We ran r²SCAN on Zr_Zn in LiNbO3-type ZnTiO3 (1 out of 8) (remark: doubtful: two programs disagree under PBEsol) and found that its net spin magnetisation per cell is 2 μB and its largest atomic spin magnetic moment is 0.308 μB.

When Na3CoO2 (P42/mnm) is calculated with WC, the largest atomic spin magnetic moment is 1.667 μB.